Simulation summary

K3AsS4 (space group Pnma) was studied in r2SCAN+rVV10, where its electron mass (along b) equals 0.60 m_e, its electron mass (along a) equals 2.0 m_e and its electron mass (along c) equals 2.5 m_e.
AlGeI (space group Cmcm) was studied in r2SCAN+rVV10, where its electron mass (along a) equals 0.12 m_e, its electron mass (along c) equals 1.1 m_e and its electron mass (along b) equals 4.7 m_e.
Within r2SCAN+rVV10, FrYTe₂ (space group R-3m, rhombohedral) is found to have an electron mass (in the ab plane) of 0.42 m_e and an electron mass (along c) of 0.57 m_e.
Within r2SCAN+rVV10, C10H12N2O8S2 (space group P-1) is found to have an electron mass (along c) of 2.3 m_e and an electron mass (at 13° from the normal to the ac plane) of 28 m_e.
Rb₂Tl₂ZnF₆ (space group C2/m, monoclinic) was studied in r2SCAN meta-GGA, where its electron mass (at 2° from the normal to the bc plane) equals 0.68 m_e, its electron mass (along b) equals 0.76 m_e and its electron mass (at 2° from c) equals 1.6 m_e.
Within r2SCAN+U, Pb2VO(SeO3)3 (space group P21/c) is found to have an electron mass (at 17° from a) of 7.2 m_e, an electron mass (at 17° from the normal to the ab plane) of 10 m_e and an electron mass (along b) of 42 m_e.
C₁₃H₁₃NO₃ (space group P-1, triclinic) was studied in r2SCAN+rVV10, where its electron mass (at 3° from [110]) equals 2.0 m_e and its electron mass (at 11° from [1−10]) equals 30 m_e.
C6H5N3 (space group P21/m) was studied in r2SCAN+rVV10, where its electron mass (at 2° from a) equals 2.9 m_e, its electron mass (along b) equals 16 m_e and its electron mass (at 2° from the normal to the ab plane) equals 32 m_e.